DFT results

Pb2SeTe (P-1), (001) surface, 21.8 Å film by LDA (remark: doubtful: it includes the strain energy of another functional's geometry) → surface energy 0.54 J/m²